Computed values

crystal & space group & method & mean atomic volume [Å3/atom] \\
\hline
Zr$_2$CuO$_5$ & Cc, no. 9 & r²SCAN & 11.3 \\